Crystal  System  Theory  Remark  Minimum recoil energy for the Hf to leave as HfS2 [eV]
S-for-O substituted monoclinic HfO2(-111) at 3.1 atoms/nm², from an initially bare slab  recoil ejection of HfS from the surface, outward normal kick, whole HfS moiety with shared ligands, anchored by 4 Hf-O, 1 Hf-S and 1 S-Hf bonds, Hf 1.48 Å below the highest atom, 1.31 nm² cell, 0 K  r2SCAN molecular dynamics  not checked against measurements; may be off, as the trajectory didn't conserve energy well; the threshold for a recoil of one of its atoms alone could be quite different  16.8